crystal  symmetry  functional  longitudinal speed of sound in a polycrystal [km/s]  transverse speed of sound in a polycrystal [km/s]  elastic Debye temperature [K]
cubic LiNi3H4 (lithium nickel hydride)  Pm-3m, cubic  GGA-PBE  6.357  3.379  606.3